First-principles data

BP [I-4m2], P_B×, under +1.5% of biaxial strain in the (001) plane, 32-atom cell, B-rich; DFT-PBE; energy of formation 4.20 eV
delta-WN [P-6m2], (11-20) surface, 7.1 Å film; DFT-PBE; surface formation energy 1.82 J/m2
Mo4SSe7 [P3m1], V_Mo× (site 2 of 4), 36-atom cell; DFT (LDA) (remark: doubtful: the moment doesn't fit the electron count, so bands are partly filled on this k-mesh); net μ_spin per cell 0.625 μ_B; highest spin magnetic moment among all atomic sites 0.134 μ_B
Cu3TaSe4 [P-43m]; DFT-PBEsol; formation energy per atom -0.48 eV/atom